TiO(C6H5O3)(OH)3²⁻ ion in water solution, distorted octahedral, singlet, ligand bound by 1 carbonyl O and 1 phenolic O; ligand, in any protonation state: maltolate by ωB97M-V/SMD//B3LYP-D4 with no outer waters → HOMO energy -7.863 eV, LUMO energy (may be a diffuse state) 0.869 eV, continuum solvation energy -950.7 kJ/mol, dipole moment (about the center of mass) 26.56 D
a-GeS2, reaction Ge-S + NH3 → Ge-NH2 + H-S of one molecule with one Ge-S bond, single typical site: bond length 2.21 Å, Ge under attack with 4 S neighbors, departing S with 2 Ge neighbors and a bond angle of 99° by PBE0-D3(BJ) on r2SCAN+rVV10 geometries (remark: the same calculation in r2SCAN+rVV10 missed its lab check on reaction energies; a learned potential made the glass) → reaction energy (from the free gas and the empty glass, negative if favourable) 0.48 eV
hydroxylated wz-ZnO ((10-10)) with surface densities of 3.0 terminal OH, 3.0 bridging OH and 3.0 H2O per nm², reaction O-H* + SiCl4 → O-SiCl3* + HCl (first ligand exchange), in-plane supercell area 1.34 nm² by r2SCAN+rVV10 → zero-point correction to the adsorption energy before reaction 0.02 eV
Co2Si [Pnma], randomly placed Si atoms on Co sites, 12.0 per 100 lattice sites, or 18% of the Co sites, begun with parallel moments, atoms at rest, averaged over directions, two spin channels in parallel by PBEsol + Kubo-Greenwood (remark: may be somewhat high, as the method gives the perfect crystal a resistivity too; spin mixing could raise it; the host has few or slow carriers, so it may be off severalfold; any ferromagnetism of this host is weak, and may not be real; a cell changed shape, which a film might not allow) → residual resistivity 205 μΩ cm, residual resistivity per defect concentration 17 μΩ cm per % of sites
reaction H2* → 2 H* on Al/Sc-terminated Al3Sc(111) precovered with 16.4 Al per nm², slab cell with a surface area of 1.16 nm² by harmonic transition-state theory on rev-vdW-DF2 (remark: this method missed its lab check on clean surfaces' barriers) → log10 of the forward rate constant in s⁻¹ (200 °C) 2.0, log10 of the forward rate constant in s⁻¹ (300 °C) 3.3, log10 of the forward rate constant in s⁻¹ (400 °C) 4.3, log10 of the reaction probability per collision from the gas (300 °C) -7.9
zircon (ZrSiO4), hydrogen interstitial defect adjacent to a vacancy on the oxygen sublattice, charge -2, spin 1/2, about C1 symmetry, nucleus: Zr with 1 H at 2.02 Å and 7 O at 2.11 to 2.33 Å, 3.15 Å from the atom with the most spin by HSE06 hybrid DFT (remark: hardly checked against measurements for such a metal; much of the isotropic part may be the PAW potential's error; the isotropic part is numerically unsure by about 3 MHz; the orbital term is left out, and may be large; the isotropic part lacks core polarization) → principal ⁹¹Zr hyperfine value (smallest in size) 0.15 MHz, principal ⁹¹Zr hyperfine value (middle in size) -7.14 MHz, principal ⁹¹Zr hyperfine value (largest in size) -31.7 MHz
molybdenum hemicarbide (Mo2C) [Pbcn, #60], nitrogen interstitial defect, additional low-energy N_i geometry, neighbours Mo ×6 and C ×2, nearest pristine-lattice Mo site at 2.07 Å by RPBE on rescaled r2SCAN geometries (remark: not checked against measurements; the lowest interstitial has a host atom off its site, which may take a high barrier to reach) → relative energy (above r2SCAN's most stable site, which has N next to 6 Mo and 1 C, host C displaced off the lattice sites; without zero-point energy) 0.09 eV
the second intermediate in the aqueous cleavage of the Si-N bond of SiF3-NHSi(OH)3 (a cluster model of silicon nitride) by F⁻, 3 further explicit waters, etchant at 1 mol/L, associative path; at this point: adduct by B3LYP-D4/C-PCM → Si-N distance (bond to the leaving group) 1.785 Å, Si-O distance (new bond) 1.977 Å, angle between the new bond and the bond to the leaving group 90 degrees
Rh [Fm-3m], free-standing 1.14 nm thick (100) film, 6 atomic layers, with 6.9 Cl atoms/nm² adsorbed in an ordered layer on the top face, 300 K, current along [011] by r2SCAN meta-GGA (remark: not checked against measurements; magnetic here, unlike the bulk, perhaps spuriously; functionals differ widely on its moments) → ballistic conductance per width 18.8 G₀/nm, ballistic conductance per cross-sectional area 1.28 ×10¹⁵ S/m², ratio to the bulk's ballistic conductance per area 0.552, ratio to the bulk's conductivity (at the same constant relaxation time) 0.372, share of the ballistic conductance in the majority spin channel 53 %, ratio to the clean film's ballistic conductance (along the same crystal direction) 0.693
rutile TiO2 [P42/mnm], Zn on Ti's site, charge -1, spin 1/2, about Cs symmetry, nucleus: Ti with 6 O at 1.85 to 2.09 Å, 2.09 Å from the atom with the most spin by DD-PBE0 on HSE06 geometries (remark: this charge is never the stable one) → isotropic ⁴⁷Ti hyperfine coupling a 2.78 MHz, axial ⁴⁷Ti hyperfine coupling b (A∥ = a + 2b) -0.21 MHz, quadrupole coupling eQVzz/h of ⁴⁷Ti -10.9 MHz, net spin on the atom (in its Voronoi cell) -0.025 electrons
Ru(0001) with one fcc-bound H atom per top-layer Ru atom, C atom (in a molecule with no bond to the surface; bonded to H and 2 C; one of 5 alike) of intact adsorbed PhSH, surface concentration Γ = 0.99 nm⁻² by r2SCAN ΔSCF on r2SCAN+rVV10 geometries (remark: not checked against measurements) → initial-state part of the C 1s shift (relative to C bonded to H and 2 C in gaseous PhSH, a mean over 5 such atoms, after adding the adsorbate-free surface's work function) 0.63 eV
initially bare Si0.5Ge0.5(100), with buckled dimers (p(2×2)), after adsorbing 8.2 Cl per nm², removal of one surface atom as SiCl2(g), 1.23 nm² cell by RPBE//r2SCAN+rVV10 (remark: not checked against measurements; a rebuilt layer, which a real surface needn't reach; an upper bound; one random arrangement of the alloy) → removal energy (at the easiest site found, with any ligands taken from the surface) 1.88 eV
Al vacancy near the interface of Si3N4 on the polar faces of Al0.25Ga0.75N, depth 5.8 Å into Al0.25Ga0.75N from interface 1 (metal-face Al0.25Ga0.75N(0001)/Si3N4 interface), bonded to 4 N by r2SCAN meta-GGA (remark: one site in one model; the defect moves or rebonds away from this site; the same calculation in HSE06 missed its lab check) → transition level above valence band of Al0.25Ga0.75N (+3/0) 0.34 eV
(101) surface of α-cristobalite SiO2 with 4.9 Q³ silanols/nm², gain peak (mostly the antisymmetric C-H stretch of CH3 bonded to N; the lower in wavenumber of 2 such) in the infrared difference spectrum (after less before, reacting groups only, field normal to the surface, 20 cm-1 line width) of the step Zr-O-H* + Hf(NMe2)4 → Zr-O-Hf(NMe2)3* + HNMe2 (earlier: ZrCl4 binds at O-H and loses Cl as HCl, then H2O replaces the grafted group's Cl with OH, releasing HCl (three times)), 1.6 nm² per periodic cell by r2SCAN+rVV10 (remark: not checked against measurements; the product may have lower forms) → infrared intensity gained (per cell, as that of one line of the same height) 55 km/mol
gallium(III) antimonide (GaSb), copper-for-gallium substitution, -2 charge state, 1 × 10²⁰ defects per cm³, excluding phonon scattering by free carriers by r2SCAN + T-matrix and Boltzmann transport (remark: this method missed its lab check on dopants that give free carriers) → lattice thermal conductivity at 300 K (with only the defect's mass change) 36.1 W/(m K)
SiClF3* dissociation to SiF3* + Cl* on the CoSi2(110) surface exposing both Co and Si by optB88-vdW//rev-vdW-DF2 (remark: the same calculation in rev-vdW-DF2 missed its lab check) → activation barrier from the adsorbed reactant 0.58 eV, energy of the transition state relative to the gas-phase reactant 0.20 eV
an adatom of Ti on free-standing monolayer MoS2 (2H) under 2% biaxial tension by r2SCAN+rVV10+SOC (remark: such values missed their lab check) → transition level above valence band (+2/+1) -0.07 eV, transition level below conduction band (+2/+1) 1.36 eV, transition level relative to the vacuum level (+2/+1) -6.08 eV, transition level above valence band (+1/0) 0.35 eV, transition level below conduction band (+1/0) 0.94 eV, transition level relative to the vacuum level (+1/0) -5.66 eV
In-substituted polar orthorhombic HfO2 with In on 6.25% of cation sites and 1.56% of the O sites vacant to compensate it, (001) film, -2% biaxial strain, Hf30In2O63 SQS cell, homogeneous polarization switching via Pbcm with O crossing the cation planes by r2SCAN meta-GGA (remark: the same calculation in r2SCAN+rVV10 missed its lab check; real films switch at far lower fields) → intrinsic coercive field from the path's steepest slope (forward) 23.2 MV/cm, intrinsic coercive field from the path's steepest slope (backward) 22.0 MV/cm
a free-standing (111) film of 6 cation layers cut from polar orthorhombic (Pca21) ZrO2, polar axis c, with 1 × (OH⁻ added on the positive face and H⁺ added on the negative face), doped with 1 Ge for Zr per 46 Å² cell, dopants in the outermost cation layer at the polarization's positive face by r2SCAN on r2SCAN+rVV10 geometries (remark: not checked against measurements; sensitive to the arrangement of H) → change on doping in the vacuum-level step (polarization's positive face minus polarization's negative face) -0.29 eV
regular O atom near the interface of Al2O3 on As-terminated In0.5Ga0.5As(001), 1.0 Å into the amorphous Al2O3 from interface 1, the upper As-terminated (001) face of In0.5Ga0.5As against Al2O3, total charge +1, reaction: H in a bond of the channel → H on the interface's O by HISS (remark: one path at one site in one model; not checked against measurements) → forward barrier 0.88 eV, reverse barrier 0.63 eV, reaction energy (final less initial state) 0.25 eV
In-Ga-Zn oxide (amorphous, 1:1:4 metal atomic ratio), O atom (bonded to 1 Ga and 2 Zn; 3.65 Å from the defect) at an O vacancy holding two H (charge +2; as one H on metal and a hydroxyl; the missing O was bonded to 1 In, 1 Ga and 2 Zn; nearest metals Ga at 1.9 Å, Zn at 2.0 Å, In at 2.6 Å, Ga at 3.3 Å and Zn at 3.5 Å) by r2SCAN meta-GGA (remark: such values missed their lab check; a learned potential made the glass; the structure isn't a minimum in HSE06) → quadrupole coupling C_Q of ¹⁷O 4.64 MHz, field-gradient asymmetry η 0.48
gallium mononitride (GaN), fluorine interstitial defect adjacent to a phosphorus-for-nitrogen substitution, net spin moment: 0 μB for charge +3, 1 μB for charge +2, metastable defect configuration for charge +3 by DD-r2SCAN (remark: it has rearranged away from the named sites; one charge is never the lowest (negative U)) → mass-weighted displacement ΔQ between the charge states (+3/+2) 2.82 amu^½ Å, largest displacement of an atom between the charge states (+3/+2) 0.20 Å
rutile germanium(IV) oxide, scandium-for-germanium substitution, overall spin moment 1 μB when the defect charge is 0, 0 μB when it is -1 by HSE06 hybrid DFT → transition level above valence band (0/-1) 0.25 eV, transition level below conduction band (0/-1) 3.52 eV
bare Mo(110) substrate, ordered monolayer of the thiol C11H25NS (R-SH → RS* + ½ H2, R = 11-aminoundecyl), 3.58 molecules per square nanometre, with 1 in the computational cell by rev-vdW-DF2 (remark: this kind of calculation missed its lab check; such changes were mostly too negative) → change in work function on coating -2.39 eV